| compound | space group | case | method | remark | result |
|---|---|---|---|---|---|
| InGaZnO4 (IGZO) | #10 | H interstitial defect next to Al at the Ga position, Ga and Zn ordered in rows, charge +1, atom: Al with 5 O at 1.80 to 2.02 Å, part of the defect | r²SCAN | - | ground-state q_Bader(Al) 2.50 e |
| reaction of adsorbed cyclo[CCH2CH2CHCCH2CH2CH] with adsorbed O to adsorbed cyclo[CCH2CH2CHCCHCH2CH] and OH on Ir(111) | - | - | rev-vdW-DF2 | this method missed its lab check | activation barrier with respect to the separately adsorbed reactants 1.19 eV |
| Al(CH3)2Cl + CH3OH → Al(CH3O)(CH3)Cl + CH4 (gas-phase protonolysis) | - | - | transition-state theory with Eckart tunneling on r²SCAN-D4//ωB97X-D3(BJ) | the same calculation in ωB97M-V missed its lab check on rates; overstated, as the saddle lies below the reactants | log10 k_HPL at 100 °C (k in cm³/molecule/s) -9.6; log10 k_HPL at 200 °C (k in cm³/molecule/s) -10.4; log10 k_HPL at 300 °C (k in cm³/molecule/s) -11.0; log10 k_HPL at 400 °C (k in cm³/molecule/s) -11.5 |
| clean (110) surface of tungsten | - | C atom (in C2H5Al; bonded to 3 H and C) of reacted AlEt3 (split into C2H5Al (on W) and 2 × C2H5 (on W)), adsorption density 0.88 nm⁻² | PBEsol ΔSCF on r²SCAN+rVV10 geometries | not checked against measurements; other products may be lower; the hole is probably overscreened in this small cell; a charge-transfer final state, so the main line may lie higher | core-level C 1s binding-energy shift (relative to C bonded to 3 H and C in gaseous AlEt3, after adding the adsorbate-free surface's work function) -0.35 eV |
| surface reaction SiHI2(a) → SiHI(a) + I(a) on the Si termination of TiSi(210) (unit cell axes b < c < a) | - | - | harmonic transition-state theory on rev-vdW-DF2 | this method missed its lab check on barriers; a bond is so stretched that an adsorbate may be little more than its pieces; the path may not begin at the reactant's pose | log10 k_fwd (s⁻¹) at 200 °C 11.5; log10 k_fwd (s⁻¹) at 300 °C 11.7; log10 k_fwd (s⁻¹) at 400 °C 11.8 |
| CH3C(CH2)CH2 adsorbed on Al-terminated RuAl(100) precovered with 1.9 tmm per nm² | - | 1.07 nm² cell, tmm: trimethylenemethane | r²SCAN+rVV10//rev-vdW-DF2 | the same calculation in rev-vdW-DF2 missed its lab check on clean surfaces | energy of formation from CH4(g) and H2(g) 2.87 eV; adsorption energy penalty vs. the clean surface (positive = weaker binding) -0.02 eV |
| a-InGaZnO (In:Ga:Zn = 2:2:1) | - | O atom (bonded to 2 In and 2 Ga; to 1 In, 2 Ga and 1 Zn without the defect; 3.96 Å from the defect) at interstitial H (charge -1; as H on metal; nearest metals Zn at 1.6 Å, In at 2.3 Å, In at 2.6 Å, Ga at 3.4 Å and In at 3.6 Å) | HSE06 on r²SCAN geometries | such values missed their lab check; a learned potential made the glass; usually not the lowest form at this charge | C_Q (e²qQ/h) of ¹⁷O 3.11 MHz |
| gas-phase dissociative ionization e⁻ + benzotriazole → C6H4N3⁺ (SMILES c1ccc2c(c1)[N]N=N2) + H + 2 e⁻ | - | - | CCSD(T)//ωB97X-D3(BJ) | a ground state's spin is unsure | thermochemical threshold E_th(0 K) 13.41 eV |
| a-InGaZnO (In:Ga:Zn = 4:2:3) | - | In atom (neighbours O at 2.10, 2.19, 2.28, 2.32 and 2.42 Å; H at 1.77 Å; nearest metal Ga at 3.10 Å; 1.77 Å from the defect) at interstitial H (charge -1; as H on metal; nearest metals In at 1.8 Å, In at 2.2 Å, Zn at 2.4 Å, In at 2.5 Å and In at 3.1 Å) | LAK ΔSCF on r²SCAN geometries | not checked against measurements; a learned potential made the glass; usually not the lowest form at this charge; without the cell's charged background, about 0.2 eV higher per unit of positive charge | In 3d chemical shift in binding energy, referenced to the average of all In sites in the defect-free film 0.24 eV |
| clean Si(001)-2×1 | - | band of the wag of SiH2 bonded to two Ge (one mode per cell) at the reacting site after the step SiH2(g) → SiH2* (at neighbouring atoms of two dimers in one row (bare Ge and bare Ge)), 2.4 nm² cell | rev-vdW-DF2 | the product may have lower forms | wave number (harmonic) 602 cm⁻¹ |
| attack by OH⁻(aq) on the SiON model cluster Si(NH2)2(OH)-OSiH3 with rupture of the Si–O bond | - | 3 extra explicit H2O, [etchant] = 1 M, associative pathway | LC-ωPBE-D3(BJ)/SMD//B3LYP-D4 | this method missed its lab check; the change with temperature is unreliable | lg(k/s⁻¹) per bond from Eyring theory at 80 °C and c(etchant) = 1 mol/L 2.8 |
| dissociative electron capture by CF3CH2I in the gas phase giving CF3 + CH2I⁻ | - | parent molecule: 1,1,1-trifluoro-2-iodoethane | r²SCAN-D4//ωB97X-D3(BJ) | not checked against measurements | thermochemical threshold E_th(0 K) 2.80 eV |